crystal, case, method, remark, result
the reaction Rh(MeCp)(chd)* → Rh(chd)* + (MeCp)* on Rh(100), "chd: 1,3-cyclohexadiene", harmonic transition-state theory on r2SCAN+rVV10//rev-vdW-DF2, "the same calculation in rev-vdW-DF2 missed its lab check on barriers; the path may rise further; only an estimate, as no saddle converged", "log10 k_b (s⁻¹ per site, unit coverages) at 300 °C -17.2; common logarithm of the reaction probability per molecule striking the surface from the gas at 300 °C 0.0"
elementary step SiH₃N(CH₃)₂* → N(CH₃)₂* + SiH₃* over the Si termination of NbSi₂(101̄2) covered by an additional 13.7 Si atoms per nm², lateral cell area: 1.53 nm², harmonic transition-state theory on optB88-vdW//rev-vdW-DF2, "the same calculation in rev-vdW-DF2 missed its lab check on clean surfaces' barriers; the surface itself rearranges; the layer rearranges into a higher form than its reference, and a lower one may exist; the layer has a lower arrangement that the search missed", "log10 k_b (s⁻¹ per site, unit coverages) at 300 °C 0.4"
reaction Ru(acac)2(CO)2* → Ru(acac)(CO)2* + acac* on Ru(0001), acac: acetylacetonate, harmonic transition-state theory on optB88-vdW//rev-vdW-DF2, the same calculation in rev-vdW-DF2 missed its lab check on barriers; a ligand is bound by another atom than usual; DFT didn't follow the whole path, "log10 k_b (s⁻¹ per site, unit coverages) at 300 °C -4.5"
reaction Al(C2H5)3Cl* + TiCpCl2* → Ti(C2H5)CpCl2* + Al(C2H5)2Cl* on Al-terminated Al3Ti(110), -, harmonic transition-state theory on RPBE//rev-vdW-DF2, "a bond is so stretched that an adsorbate may be little more than its pieces; only an estimate, as no saddle converged", "log10 k_b (s⁻¹ per site, unit coverages) at 300 °C 4.4"
dissociation of adsorbed OH into adsorbed H and O on the Si-terminated (112) surface of tetragonal WSi₂ precovered with 14.5 O per nm², lateral cell area: 1.24 nm², harmonic transition-state theory on rev-vdW-DF2, "this method missed its lab check on clean surfaces' barriers; the surface itself rearranges; the layer rearranges into a lower form than its reference; the layer rearranges into a higher form than its reference, and a lower one may exist; the layer has a lower arrangement that the search missed; may include a further rebuilding of the surface", "log10 k_b (s⁻¹ per site, unit coverages) at 300 °C -4.2"
the reaction Ir(MeCp)(chd)* + O* → Ir(cyclo[CH2CHCHCHCHCH])(MeCp)* + OH* on Ir(111), "chd: 1,3-cyclohexadiene", harmonic transition-state theory on r2SCAN+rVV10//rev-vdW-DF2, "the same calculation in rev-vdW-DF2 missed its lab check on barriers; an adsorbate's ring lies on the surface, and has nearly left its metal", "log10 k_b (s⁻¹ per site, unit coverages) at 300 °C -22.4"
SiH₄* → SiH₃* + H* on the Ni-terminated (100) surface of δ-Ni₂Si (b < a < c setting) with 2.9 PF₃/nm² preadsorbed, lateral cell area: 1.05 nm², harmonic transition-state theory on optB88-vdW//rev-vdW-DF2, "the same calculation in rev-vdW-DF2 missed its lab check on clean surfaces' barriers; the layer rearranges into a higher form than its reference, and a lower one may exist", "log10 k_b (s⁻¹ per site, unit coverages) at 300 °C 11.6"
reaction Al(C₂H₅)₂I* → Al(C₂H₅)I* + C₂H₅* on Al/Cu-terminated θ-CuAl₂(101), -, harmonic transition-state theory on r2SCAN+rVV10//rev-vdW-DF2, "the same calculation in rev-vdW-DF2 missed its lab check on barriers; the barrier may be far too high, as the path may not begin at the reactant's lowest pose; no saddle was found on the path", "log10 k_b (s⁻¹ per site, unit coverages) at 300 °C 8.2; common logarithm of the reaction probability per molecule striking the surface from the gas at 300 °C 0.0"
formation of Mo(PF₃)₄* and NH* from Mo(NH)(PF₃)₄* on the Mo/N-terminated (001) facet of β-phase Mo₂N, -, harmonic transition-state theory on r2SCAN+rVV10//rev-vdW-DF2, the same calculation in rev-vdW-DF2 missed its lab check on barriers; further bonds break past the saddle, "log10 k_b (s⁻¹ per site, unit coverages) at 300 °C 6.9"
dissociation of adsorbed CH₃CH₂I to adsorbed CH₃CHI and H on Mo(110) with 2.3 preadsorbed acetylacetonate ligands per nm², "1.75 nm² cell, acac: acetylacetonate", harmonic transition-state theory on r2SCAN+rVV10//rev-vdW-DF2, the same calculation in rev-vdW-DF2 missed its lab check on clean surfaces' barriers; an adsorbed state may be short-lived; the layer has a lower arrangement that the search missed, "log10 k_b (s⁻¹ per site, unit coverages) at 300 °C 3.6"
SiH₂Cl₂* → SiHCl₂* + H* on Si-terminated C54-TiSi₂(111) with preadsorbed CH₃CH(CH₃)O at 4.4 nm⁻², lateral cell area: 1.36 nm², harmonic transition-state theory on rev-vdW-DF2, "this method missed its lab check on clean surfaces' barriers; the surface itself rearranges; the layer rearranges into a higher form than its reference, and a lower one may exist; an adsorbed state may be short-lived; the layer has a lower arrangement that the search missed; counts from the reactant's rearranged layer; the top may be too high, as its layer is in a higher form than the reactant's; the search may have missed a lower arrangement of the layer; getting through the layer probably has a higher barrier", "log10 k_b (s⁻¹ per site, unit coverages) at 300 °C 7.1"
the reaction SiH2I2* → SiHI2* + H* on Ni/Si-terminated NiSi(111) precovered with 1.3 iPr-amd per nm², "1.54 nm² cell, iPr-amd: N,N'-diisopropylacetamidinate", harmonic transition-state theory on r2SCAN+rVV10//rev-vdW-DF2, the same calculation in rev-vdW-DF2 missed its lab check on clean surfaces' barriers, "log10 k_b (s⁻¹ per site, unit coverages) at 300 °C 0.5"
CH* dissociation to C* and H* on the Si/Ti termination of Ti₅Si₃(0001), -, harmonic transition-state theory on rev-vdW-DF2, this method missed its lab check on barriers; the program warned about an electronic state; an adsorbed atom has sunk below the surface, "log10 k_b (s⁻¹ per site, unit coverages) at 300 °C -20.8"
the reaction SiH3Cl* → SiH2Cl* + H* on Co/Si-terminated CoSi(100) precovered with 1.9 (Cp) per nm², 1.56 nm² cell, harmonic transition-state theory on r2SCAN+rVV10//rev-vdW-DF2, the same calculation in rev-vdW-DF2 missed its lab check on clean surfaces' barriers; the slab's lower magnetic state isn't used, "log10 k_b (s⁻¹ per site, unit coverages) at 300 °C 6.7; log10 γ (reaction probability per gas-phase collision with the surface, no blocking by the layer, 300 °C) 0.0"
the reaction Pt(CH3)2(Cp)* → Pt(CH3)2* + (Cp)* on Pt(111), -, harmonic transition-state theory on r2SCAN+rVV10//rev-vdW-DF2, the same calculation in rev-vdW-DF2 missed its lab check on barriers, "log10 k_b (s⁻¹ per site, unit coverages) at 300 °C 4.4"
"iodine transfer from cyclo[C(CH₃)(SiI₂)CHCHCHCH]* to the Sc/Si-terminated ScSi(010) surface (forming cyclo[C(CH₃)(SiI)CHCHCHCH]* + I*, axes c < a < b)", -, harmonic transition-state theory on r2SCAN+rVV10//rev-vdW-DF2, the same calculation in rev-vdW-DF2 missed its lab check on barriers; further bonds break past the saddle, "log10 k_b (s⁻¹ per site, unit coverages) at 300 °C 3.8"